28.1 O atoms per nm² between two hcp Ru(0001) crystals, listed from the bottom up, close-packed rows parallel; LAK + Landauer transport (remark: the same calculation in r2SCAN missed its lab check on sharp joins of pure metals; an idealized interface; tunneling, so only an order of magnitude; a lower structure may exist); area-specific resistance 241 fΩ m²; average probability of electron reflection 99.8 %; Landauer conductance divided by cross-sectional area 0.004140 ×10¹⁵ S/m²
gaseous BH2(OH)⁺, doublet, cation of: hydroxyborane; ωB97X-D3(BJ); charge on the B atom from Hirshfeld population analysis (HPA) 0.47 e; min. Hirshfeld charge, single terminal H on central B 0.15 e; maximum Hirshfeld charge among terminal H ligands on the B center 0.16 e; total Hirshfeld charge on the hydroxido ligand 0.22 e; B Hirshfeld spin population 0.26; lowest Hirshfeld spin population among terminal H ligands on the B center 0.25
gaseous FeI(CO)4, name: tetracarbonyliodoiron; ωB97M-V//ωB97X-D3(BJ) (remark: not checked against measurements; the double hybrid and the other functionals disagree; probably a little low, as the bonds to iodine come out too short); E(neutral) − E(anion) with both at the neutral equilibrium geometry 1.80 eV; anion VDE 3.32 eV
H-transfer step from adsorbed CH2CH to the Rh(211) surface, CH2CH* → CH2C* + H*; harmonic transition-state theory on RPBE//rev-vdW-DF2; log10 k_fwd (s⁻¹) at 200 °C 7.9; log10 k_fwd (s⁻¹) at 300 °C 8.8; log10 k_fwd (s⁻¹) at 400 °C 9.4; 300 °C reverse rate constant per site at unit coverages, log10(k/s⁻¹) 6.6
SiH2Cl2 adsorbed on the Co/Si termination of CoSi2(110); rev-vdW-DF2 (remark: some starts fell apart, so it may be short-lived); closest Cl(ads)–Co(surf) contact 2.52 Å; longest Cl–Si bond in the adsorbed species 2.10 Å; adsorbate Si–H bond length 1.48 Å
monoclinic HfO2 (P21/c), vacancy on Hf's site, charge -4, no free-carrier scattering, 1e20 defects/cm³; HSE06 (partly with r2SCAN force constants) + T-matrix and Boltzmann transport (remark: the same calculation in r2SCAN missed its lab check on dopants that give free carriers; the defect's scattering is probably a little low; the change in the bonds probably reaches beyond the atoms calculated; the host's anharmonic force constants fit less well than usual; a lower structure may have been missed; this charge state may not be the stable one); mode-averaged phonon-defect scattering rate at ν = 1.5 THz 24 ns⁻¹; mode-averaged phonon-defect scattering rate at ν = 2 THz 91 ns⁻¹; mode-averaged phonon-defect scattering rate at ν = 3 THz 140 ns⁻¹; mode-averaged phonon-defect scattering rate at ν = 4 THz 120 ns⁻¹; mode-averaged phonon-defect scattering rate at ν = 6 THz 150 ns⁻¹; mode-averaged phonon-defect scattering rate at ν = 8 THz 160 ns⁻¹
the gas-phase ion-pair formation e⁻ + Al(NMe2) → Al⁺ + NMe2⁻ + e⁻; ωB97M-V//ωB97X-D3(BJ) (remark: not checked against measurements); minimum energy thermochemically required for the reaction at 0 K 8.99 eV
reaction RuF3(g) + e⁻ → RuF2⁺(g) + F(g) + 2e⁻; B2GP-PLYP-D3(BJ)//ωB97X-D3(BJ) (remark: not checked against measurements); minimum energy thermochemically required for the reaction at 0 K 13.51 eV